| Crystal | Symmetry | Functional | Average nearest-neighbor distance at the 6-coordinate Ta site [Å] |
|---|---|---|---|
| Ta2O3 | C2/c | PBEsol | 2.140 |
| Ta4CN3 | No. 10 | r²SCAN | 2.211 |
| Ca3TaO4 | No. 13 | r²SCAN | 2.282 |